Computed values

formula	symmetry	functional	300 K resistivity of 8-nm-wide square nanowires calculated with the r²SCAN functional [micro-ohm cm]
K3H	P-3m1	r2SCAN meta-GGA	21.2